First-principles data

In2Cu2AgNi (11-20) in #156, 8.8 Å thin film by HSE06 → work function Φ 4.37 eV